First-principles data

Formula; Space group; lab value; Method; Theoretical band gap [eV]
SrO; Pm-3m; SrO (Fm-3m): band gap = 5.8 eV; r²SCANh; 4.08
AlNiCoSi2; P2_1/m; -; HSE06; 0.00